According to r2SCAN+rVV10, KRh2Sb2 (#139) has an enthalpy of formation of -0.52 eV/atom.
According to DFT-r2SCAN, Pd3Be16Zn5H (#160) (no spin) has an enthalpy of formation of -0.17 eV/atom.